[r2SCAN+rVV10] perovskite SrZrO₃ with 1 substitutional Sc_Zr and 1 interstitial H in 8 formula units, minimum-energy configuration among those examined, symmetry P1, at zero applied stress (remark: not checked against measurements): largest displacement of O from its ideal site = 0.54 Å, mean bond length of H = 0.980 Å, shortest bond of H = 0.980 Å, effective coordination number of H = 1
[r2SCAN+rVV10] anatase-type TiO₂ with Ti-site co-doping by 1 Sc and 1 Sb per 16 formula units, lowest-energy configuration found, zero stress, space group Pm (remark: not checked against measurements): largest displacement of O from its ideal site = 0.13 Å